Computed values

compound; symmetry; system; functional; result
FeCoB; Fmmm; -; DFT-PBEsol; mean atomic volume 8.5 Å^3/atom
(11-20) NaSnN surface; P63mc; 5.0 Å thin film; HSE06@PBE; theoretical bandgap 1.37 eV